Simulation summary

formula  space group  theory  result
tetragonal Ga3Zn4MgLa2  P-4m2  r2SCAN  elastic constant (C11) 139 GPa; elastic constant (C12) 29.5 GPa; elastic constant (C13) 50.0 GPa; elastic constant (C33) 115 GPa; elastic constant (C44) 57.6 GPa; elastic constant (C66) 48.4 GPa
triclinic CrY6Si2S14  P1  r2SCAN  elastic constant (C44) 38.4 GPa; elastic constant (C55) 44.3 GPa; elastic constant (C66) 43.3 GPa; elastic constant (C14) -0.8 GPa; elastic constant (C15) -1.1 GPa; elastic constant (C16) -0.9 GPa
hexagonal GaCuZr  P63/mmc  r2SCAN  elastic constant (C11) 248 GPa; elastic constant (C12) 81.6 GPa; elastic constant (C13) 94.7 GPa; elastic constant (C33) 164 GPa; elastic constant (C44) 82.9 GPa
monoclinic Fe2MnLa2  C2/m  r2SCAN  elastic constant (C46) -5.3 GPa
Y2Mo3Ge4  Pnma  r2SCAN  elastic constant (C11) 265 GPa; elastic constant (C12) 81.3 GPa; elastic constant (C13) 90.3 GPa; elastic constant (C22) 280 GPa; elastic constant (C23) 95.6 GPa; elastic constant (C33) 251 GPa
orthorhombic Mn3Zn2O8  Pmn21  r2SCAN+U  elastic constant (C44) 29.2 GPa; elastic constant (C55) 41.5 GPa; elastic constant (C66) 109 GPa
monoclinic CoGeS  P21/c  r2SCAN  elastic constant (C46) -23.5 GPa
rhombohedral Nb3Ta4  R-3m  r2SCAN  elastic constant (C11) 264 GPa; elastic constant (C12) 156 GPa; elastic constant (C13) 155 GPa; elastic constant (C33) 261 GPa; elastic constant (C44) 54.6 GPa; elastic constant (C14) -3.7 GPa